First-principles data

the reaction Ru(EtCp)(dmpd)* → Ru(EtCp)* + dmpd* on Ru(0001) precovered with 10.1 H per nm² (1.59 nm² cell, dmpd: 2,4-dimethylpentadienyl) was studied in harmonic transition-state theory on r²SCAN+rVV10//rev-vdW-DF2 (remark: the same calculation in rev-vdW-DF2 missed its lab check on clean surfaces' barriers; the search may have missed a lower arrangement of the layer; only an estimate, as no saddle converged; may be too fast, as any rise to the separated fragments isn't counted; further bonds break past the saddle), where its log₁₀ of the forward rate constant kf (s⁻¹) at 200 °C equals 7.4, its log₁₀ of the forward rate constant kf (s⁻¹) at 300 °C equals 8.4 and its log₁₀ of the forward rate constant kf (s⁻¹) at 400 °C equals 9.1.

Within B2GP-PLYP-D3(BJ)//ωB97X-D3(BJ), the gas-phase dissociative ionization e⁻ + Hf(OMe)4(AsH3) → Hf(OMe)3(AsH3) + OCH3⁺ (rearranged) + 2 e⁻ (remark: not checked against measurements) is found to have a thermochemical onset at 0 K of 12.31 eV.